Computed values

r²SCAN predicts that Y₂Ni₂Pb [Cmmm] has a density ρ of 8.03 g cm⁻³, an energy relative to the most stable decomposition products of 24 meV per atom, a cohesive energy of the solid of 4.59 eV per atom and a N(E_F) of 0.60 per eV per atom.

When NiB (CrB type, Cmcm) is measured, the density is 7.13 g/cm³. r²SCAN predicts that NiB (nickel monoboride) [P6₃/mmc] has a density ρ of 6.87 g cm⁻³, an energy relative to the most stable decomposition products of 149 meV per atom, a cohesive energy of the solid of 5.52 eV per atom and a N(E_F) of 0.45 per eV per atom.

r²SCAN gives Mg₂ZnP₂ [Pbcn] a magnetization M of 0.00 Bohr magnetons per atom.

HSE06 gives CuHgTeI [Pmma] a calculated band gap E_g of 1.93 eV.